According to HSE06, Li3AsSe4 (Pmn21) has a computed band gap of 2.36 eV.
At the r2SCAN+U level, LuPaF8 (P-42m) shows a computed band gap of 4.29 eV.
At the PBE0 level, AlO(OH) (Pmn21) shows a computed band gap of 8.63 eV.
At the HSE06 level, Au3ScCl6 (C2/m) shows a computed band gap of 2.97 eV.
According to HSE06, Cr(OH)2 (C2/m) has a computed band gap of 3.19 eV.
According to HSE06, CaPbF4 (I41/amd) has a computed band gap of 6.10 eV.
At the r²SCAN level, Zr4Al3 (P6/mmm) shows a computed band gap of 0.00 eV. In the lab, Zr4Al3 (P6/mmm) shows a band gap of 0 eV (metallic, no gap).
According to HSE06, ordered MgSe0.5S0.5 (R-3m) has a computed band gap of 2.90 eV.
At the r2SCAN+rVV10 level, LiMnCo2 (Fm-3m) shows a computed band gap of 0.00 eV.
At the HSE06 level, tetragonal NbO(PO4) shows a computed band gap of 4.97 eV.
According to HSE06, Cs3LiSn4 (P21) has a computed band gap of 1.49 eV.
At the HSE06 level, Ag2SiP2 (I-42d) shows a computed band gap of 0.57 eV.
According to GGA-PBE, Ta2Os (C2/m) has a computed band gap of 0.00 eV.
According to HSE06, LiUSe2 (R-3m) has a computed band gap of 0.09 eV.
According to HSE06, ordered Ga0.5Al0.5Te (Pmn21) has a computed band gap of 1.46 eV.
According to HSE06, Li2ClF (R-3m) has a computed band gap of 6.31 eV.